{"compound": "HMgPRa", "space_group": "P3m1", "method": "HSE", "theoretical minimum vertical band gap [eV]": 3.044}
{"compound": "CsO3RbSn2", "space_group": "R-3m", "system": "-0.8% equibiaxial strain in (10-10)", "method": "WC", "theoretical minimum vertical band gap [eV]": 1.053}
{"compound": "CN5Ti6", "space_group": "P-6m2", "method": "r²SCAN", "remark": "doubtful", "mean density of states in a window of roughly ±0.4 eV centred on E_F [states/eV per atom]": 0.460, "degree of spin polarisation around E_F [%]": 26.87}
{"compound": "NPtV3", "space_group": "Pm-3m", "method": "LDA", "remark": "without LO-TO splitting", "highest Γ-point phonon frequency [cm^-1]": 732}
{"compound": "Sr2AlAsO6", "space_group": "Fm-3m", "system": "+1% uniaxial strain along [111]", "method": "HSE", "theoretical band-gap energy [eV]": 3.2}
{"compound": "CuScSe3Zn", "space_group": "Cm", "method": "HSE", "theoretical band-gap energy [eV]": 2.2}
{"compound": "Hf5Zn", "space_group": "P-62m", "method": "r²SCAN", "lowest zone-center optical phonon frequency (negative if imaginary) [cm^-1]": 69.33}
{"compound": "Zn7Se4S2Te", "space_group": "Cm", "method": "SevenNet-l3i5+D3(BJ) (machine-learned potential)", "V/N [Å³/atom]": 23}
{"compound": "Cu3Ga", "space_group": "Fm-3m", "method": "RPA@PBEsol", "remark": "doubtful: it includes the strain energy of another functional's geometry", "formation energy from the elements [eV/atom]": -0.1}
{"compound": "KMg4P3", "space_group": "R-3m", "method": "r2SCAN+D3(BJ)", "formation energy from the elements [eV/atom]": -0.8}
{"compound": "AlCuGa4Te8", "space_group": "P-42m", "method": "HSE", "V/N [Å³/atom]": 30}
{"compound": "InNiSn", "space_group": "F-43m", "method": "HSE", "formation energy from the elements [eV/atom]": -0.2}
{"compound": "HfI6Li2", "space_group": "R-3", "method": "DD-r2SCANH", "theoretical band-gap energy [eV]": 3.8}
{"compound": "MoO4Pt", "space_group": "I4_1md", "method": "GGA-PBEsol", "V/N [Å³/atom]": 11}
{"compound": "Br2CaCd", "space_group": "R-3m", "method": "WC", "formation energy from the elements [eV/atom]": -1.4}
{"compound": "AlInK2O4", "space_group": "P2/m", "method": "MVS", "electron band mass [mₑ]": 0.37}